formula; case; method; ²⁷Al quadrupolar coupling constant [MHz]; site spin magnetisation (Voronoi-cell integration) [electrons]
2H-AlN; Sr on the Al site (Sr_Al), charge +1, spin 1, about Cs symmetry, nucleus: Al with 4 N at 1.87 to 1.90 Å, 4.5 Å from the atom with the most spin, mean of 2 alike; PBEsol on HSE06 geometries; -2.01; 0.006